Simulation summary

[PBE0-D3(BJ)/SMD//B3LYP-D4 with 12 explicit outer waters] H⁺ release from aqueous [La(C6H6O7)(H2O)7]⁺ with elimination of H2O to form dissolved [La(C6H5O7)(H2O)6], ligand, in any protonation state: citrate (remark: the same calculation in ωB97M-V/SMD missed its lab check; the method's mean absolute error on like measurements is 2.2 log units): pKa (25 °C) = -0.7
[ωB97M-V/SMD//B3LYP-D4 with no outer waters and a literature proton hydration energy] dissociation equilibrium [Sn(NH2OH)(H2O)4]²⁺ ⇄ H⁺ + [Sn(NH2OH)(OH)(H2O)2]⁺ + H2O in aqueous medium, ligand, in any protonation state: hydroxylamine (remark: this method missed its lab check; the method's mean absolute error on like measurements is 4.1 log units): pKa (25 °C) = -2.0, standard reaction Gibbs energy at 25 °C = -11.4 kJ mol⁻¹